HSE06 on r2SCAN geometries gives a Ga atom (neighbours O at 1.81, 1.83 and 1.86 Å; H at 1.64 Å; nearest metal Zn at 2.88 Å; 1.64 Å from the defect) at an O vacancy holding two H (charge +2; as one H on metal and a hydroxyl; the missing O was bonded to 1 Ga and 3 Zn; nearest metals Ga at 1.7 Å, Zn at 2.1 Å, Zn at 2.1 Å, Zn at 2.3 Å and Zn at 3.4 Å) in amorphous Ga-Zn oxide (Ga:Zn = 1:5) (remark: such values missed their lab check; a learned potential made the glass) a C_Q(⁷¹Ga) of 11.4 MHz and an EFG asymmetry parameter η of 0.37.
HSE06 on r2SCAN geometries gives an O atom (of a hydroxyl; neighbours In at 2.11 Å (which has 6 O), In at 2.24 Å (6 O), In at 2.40 Å (5 O); H at 1.022 Å; 1.02 Å from the defect) at interstitial H (charge -1; as a hydroxyl; nearest metals In at 2.4 Å, In at 2.5 Å, In at 2.7 Å, In at 2.9 Å and In at 2.9 Å) in a-In₂O₃ (remark: such values missed their lab check; a learned potential made the glass; it may ionize in a larger cell; metals trap two of the electrons, and in HSE06 such forms are almost never as stable as charge +1; includes a lasting rearrangement of the glass) a ¹⁷O quadrupolar coupling constant C_Q of -4.09 MHz and an EFG asymmetry parameter η of 0.88.